Bi2InSbTe6, nanosheet / PW91 (remark: doubtful) / valence band maximum below the vacuum level: 5.2 eV